[B2GP-PLYP-D3(BJ)//ωB97X-D3(BJ)] gaseous TaH2, name: tantalum dihydride (remark: not checked against measurements; a ground state's spin is unsure): vertical ionization energy = 7.40 eV, ionization energy (adiabatic) = 7.30 eV
[B2GP-PLYP-D3(BJ)//ωB97X-D3(BJ)] gaseous NbO(NH2), name: amidooxoniobium (remark: not checked against measurements): vertical ionization energy = 6.95 eV, ionization energy (adiabatic) = 6.73 eV, electron affinity at the fixed neutral geometry = 0.76 eV
[B2GP-PLYP-D3(BJ)//ωB97X-D3(BJ)] gaseous Ta(NH2)2, name: diamidotantalum (remark: not checked against measurements): vertical ionization energy = 6.54 eV
[r2SCAN-D4//ωB97X-D3(BJ)] gaseous Hf(NMe2)3(OMe), name: tris(dimethylamido)(methoxo)hafnium (remark: not checked against measurements): vertical ionization energy = 7.01 eV, ionization energy (adiabatic) = 6.64 eV
[r2SCAN-D4//ωB97X-D3(BJ)] gaseous Nb(vinyl)F4, name: tetrafluoro(vinyl)niobium (remark: not checked against measurements): vertical ionization energy = 10.93 eV, ionization energy (adiabatic) = 9.51 eV, electron affinity at the fixed neutral geometry = 0.88 eV, adiabatic EA = 1.56 eV, negative-ion vertical detachment energy = 1.99 eV
[PBE0-D3(BJ)//ωB97X-D3(BJ)] gaseous ReF6, name: rhenium hexafluoride (remark: not checked against measurements): vertical ionization energy = 11.28 eV, ionization energy (adiabatic) = 10.98 eV, electron affinity at the fixed neutral geometry = 3.88 eV, adiabatic EA = 4.21 eV, negative-ion vertical detachment energy = 4.77 eV
[CCSD(T)//ωB97X-D3(BJ)] gaseous tBuCl, name: tert-butyl chloride: vertical ionization energy = 10.74 eV
[PBE0-D3(BJ)//ωB97X-D3(BJ)] gaseous SiEt(NMe2), name: (dimethylamido)(ethyl)silicon (remark: not checked against measurements): vertical ionization energy = 7.68 eV, ionization energy (adiabatic) = 7.29 eV
[r2SCAN-D4//ωB97X-D3(BJ)] gaseous AlF(NH2)2, name: diamidofluoroaluminium (remark: this method's mean absolute error is over its lab check's limit): vertical ionization energy = 9.20 eV
[PBE0-D3(BJ)//ωB97X-D3(BJ)] gaseous Al(NH2)3, name: triamidoaluminium: vertical ionization energy = 8.83 eV
[B2GP-PLYP-D3(BJ)//ωB97X-D3(BJ)] gaseous BMe2(OtBu), name: (tert-butoxy)dimethylborane (remark: not checked against measurements): vertical ionization energy = 9.89 eV, ionization energy (adiabatic) = 9.09 eV
[CCSD(T)//ωB97X-D3(BJ)] gaseous CH2FCH2F, name: 1,2-difluoroethane: vertical ionization energy = 12.69 eV, ionization energy (adiabatic) = 11.45 eV
[ωB97M-V//ωB97X-D3(BJ)] gaseous Ta(NtBu)(NH2)2, name: diamido(tert-butylimido)tantalum (remark: not checked against measurements): vertical ionization energy = 6.81 eV, ionization energy (adiabatic) = 6.34 eV, electron affinity at the fixed neutral geometry = 0.45 eV, adiabatic EA = 0.53 eV, negative-ion vertical detachment energy = 0.53 eV
[PBE0-D3(BJ)//ωB97X-D3(BJ)] gaseous TiO, name: titanium monoxide (remark: not checked against measurements): vertical ionization energy = 7.01 eV, electron affinity at the fixed neutral geometry = 1.02 eV, adiabatic EA = 1.04 eV, negative-ion vertical detachment energy = 1.06 eV
[B2GP-PLYP-D3(BJ)//ωB97X-D3(BJ)] gaseous AsCl, name: arsenic monochloride (remark: not checked against measurements): vertical ionization energy = 9.00 eV, ionization energy (adiabatic) = 8.91 eV, electron affinity at the fixed neutral geometry = 1.08 eV, adiabatic EA = 1.24 eV, negative-ion vertical detachment energy = 1.33 eV
[ωB97M-V//ωB97X-D3(BJ)] gaseous CoCl2(OH2), name: aquadichlorocobalt (remark: not checked against measurements): vertical ionization energy = 10.03 eV, ionization energy (adiabatic) = 9.60 eV, electron affinity at the fixed neutral geometry = 1.55 eV, AEA to a weakly bound anionic complex of fragments = 2.18 eV, VDE (anion optimizes to a loose complex of fragments) = 3.15 eV
[B2GP-PLYP-D3(BJ)//ωB97X-D3(BJ)] gaseous CdH2, name: cadmium dihydride (remark: not checked against measurements): vertical ionization energy = 10.29 eV, ionization energy (adiabatic) = 10.06 eV
[ωB97M-V//ωB97X-D3(BJ)] gaseous Ru(dmbd)(CO), name: carbonyl(2,3-dimethylbutadiene)ruthenium (remark: not checked against measurements): vertical ionization energy = 7.29 eV, ionization energy (adiabatic) = 6.62 eV, electron affinity at the fixed neutral geometry = 0.37 eV, adiabatic EA = 0.70 eV, negative-ion vertical detachment energy = 0.92 eV
[r2SCAN-D4//ωB97X-D3(BJ)] gaseous SiCl2(NEt2), name: dichloro(diethylamido)silicon (remark: not checked against measurements): vertical ionization energy = 7.54 eV, ionization energy (adiabatic) = 6.60 eV, electron affinity at the fixed neutral geometry = 0.93 eV, adiabatic EA = 2.06 eV, negative-ion vertical detachment energy = 3.01 eV
[ωB97M-V//ωB97X-D3(BJ)] gaseous TaCl5(NMe3), name: pentachloro(trimethylamine)tantalum (remark: not checked against measurements): vertical ionization energy = 10.55 eV, adiabatic ionization energy (AIE) with the cation as a loose complex of fragments = 8.44 eV, electron affinity at the fixed neutral geometry = 2.13 eV, adiabatic EA = 2.47 eV, negative-ion vertical detachment energy = 2.73 eV
[r2SCAN-D4//ωB97X-D3(BJ)] gaseous SnH2(tBu), name: (tert-butyl)dihydridotin (remark: not checked against measurements): vertical ionization energy = 7.59 eV, ionization energy (adiabatic) = 6.93 eV, electron affinity at the fixed neutral geometry = 1.17 eV, adiabatic EA = 1.80 eV, negative-ion vertical detachment energy = 2.13 eV
[r2SCAN-D4//ωB97X-D3(BJ)] gaseous HfCl3(OMe), name: trichloro(methoxo)hafnium (remark: not checked against measurements): vertical ionization energy = 10.47 eV, ionization energy (adiabatic) = 10.33 eV, adiabatic EA = 0.62 eV, negative-ion vertical detachment energy = 2.12 eV
[PBE0-D3(BJ)//ωB97X-D3(BJ)] gaseous IrH2Cl2, name: dichlorodihydridoiridium (remark: not checked against measurements): vertical ionization energy = 9.39 eV, ionization energy (adiabatic) = 9.21 eV, electron affinity at the fixed neutral geometry = 2.62 eV, adiabatic EA = 2.84 eV, negative-ion vertical detachment energy = 3.02 eV
[B2GP-PLYP-D3(BJ)//ωB97X-D3(BJ)] gaseous Ni(MeCp)(allyl), name: (allyl)(methylcyclopentadienyl)nickel (remark: not checked against measurements; the double hybrid and the other functionals disagree; spin-contaminated): vertical ionization energy = 7.74 eV, negative-ion vertical detachment energy = 1.76 eV
[ωB97M-V//ωB97X-D3(BJ)] gaseous SiCpF3, name: (cyclopentadienyl)trifluorosilane (remark: not checked against measurements): vertical ionization energy = 8.98 eV, ionization energy (adiabatic) = 8.63 eV
[CCSD(T)//ωB97X-D3(BJ)] gaseous SnH(vinyl), name: hydrido(vinyl)tin (remark: not checked against measurements): vertical ionization energy = 8.54 eV, ionization energy (adiabatic, cation rearranged) = 6.68 eV, electron affinity at the fixed neutral geometry = 0.99 eV, adiabatic EA = 1.10 eV, negative-ion vertical detachment energy = 1.08 eV
[B2GP-PLYP-D3(BJ)//ωB97X-D3(BJ)] gaseous Bi(vinyl)3, name: trivinylbismuth (remark: not checked against measurements): vertical ionization energy = 8.39 eV, ionization energy (adiabatic) = 7.93 eV
[PBE0-D3(BJ)//ωB97X-D3(BJ)] gaseous PtOBr2, name: dibromooxoplatinum (remark: not checked against measurements; a ground state's spin is unsure; lacks the spin-orbit correction): vertical ionization energy = 9.91 eV
[B2GP-PLYP-D3(BJ)//ωB97X-D3(BJ)] gaseous Co(PF3)3, name: tris(trifluorophosphine)cobalt (remark: not checked against measurements; spin-contaminated): vertical ionization energy = 8.82 eV, ionization energy (adiabatic) = 7.77 eV
[r2SCAN-D4//ωB97X-D3(BJ)] gaseous MoCl4(NEtMe), name: tetrachloro(ethylmethylamido)molybdenum (remark: not checked against measurements): vertical ionization energy = 7.93 eV, electron affinity at the fixed neutral geometry = 2.53 eV, adiabatic EA = 3.26 eV, negative-ion vertical detachment energy = 3.31 eV
[B2GP-PLYP-D3(BJ)//ωB97X-D3(BJ)] gaseous Cu(OH)(Me-amd), name: (N,N'-dimethylacetamidinato)(hydroxo)copper (remark: not checked against measurements): vertical ionization energy = 7.84 eV, anion VDE (rearranged anion structure) = 3.07 eV
[ωB97M-V//ωB97X-D3(BJ)] gaseous PtMe3, name: trimethylplatinum (remark: not checked against measurements): vertical ionization energy = 7.55 eV, ionization energy (adiabatic) = 6.58 eV, electron affinity at the fixed neutral geometry = 1.08 eV, adiabatic EA = 2.00 eV, negative-ion vertical detachment energy = 2.60 eV